DFT results

Pt3Ca4 (R-3m), neutral Pt vacancy (site 2 of 2), periodic cell with 28 atoms by DFT-r2SCAN → average outward displacement of the defect's nearest neighbors 0.075 Å, maximum change in position of a host atom 0.168 Å